DFT results

According to r2SCAN, interstitial bromine diffusion in hexagonal C1 W1 in No. 187 (at the energy minimum Br displaces one C atom and sits on its lattice site) (remark: not checked against measurements; the small cell strains the interstitial, raising its energy; the small cell strains the saddle, raising its energy; a lower path may have been missed) has an activation energy for migration in the (001) plane neglecting zero-point energy of 6.42 eV and a (001) in-plane migration barrier with zero-point correction of 6.41 eV.
At the PBEsol on rescaled r2SCAN geometries level, F migration by the interstitial mechanism in Nb2N in P-31m (remark: not checked against measurements; one hop wasn't confirmed by a DFT saddle, so a barrier may be higher) shows an activation energy for migration in the (001) plane neglecting zero-point energy of 0.60 eV and a ZPE-corrected (001) in-plane migration barrier (ZPE from r2SCAN) of 0.55 eV.
At the r2SCAN level, interstitial boron diffusion in hexagonal Si2 Ta1 in No. 180 (remark: not checked against measurements; by separate channels that join only at a higher energy) shows an activation energy for migration in the (001) plane neglecting zero-point energy of 2.05 eV and a (001) in-plane migration barrier with zero-point correction of 2.01 eV.
At the RPBE on rescaled r2SCAN geometries level, Br migration by the interstitial mechanism in Ru2Al3 in I4/mmm (remark: not checked against measurements; the small cell strains the interstitial, raising its energy; the small cell strains the saddle, raising its energy; reaching this path from the most stable site may cost more) shows an activation energy for migration in the (001) plane neglecting zero-point energy of 1.91 eV and a ZPE-corrected (001) in-plane migration barrier (ZPE from r2SCAN) of 1.90 eV.
At the r2SCAN+rVV10 on rescaled r2SCAN geometries level, Ar migration by the interstitial mechanism in TiAlN2 in I41/amd (at rest Ar takes a site of N and pushes that atom out) (remark: not checked against measurements; the small cell strains the interstitial, raising its energy; the small cell strains the saddle, raising its energy; by separate channels that join only at a higher energy) shows an activation energy for migration in the (001) plane neglecting zero-point energy of 2.42 eV and a ZPE-corrected (001) in-plane migration barrier (ZPE from r2SCAN) of 2.41 eV.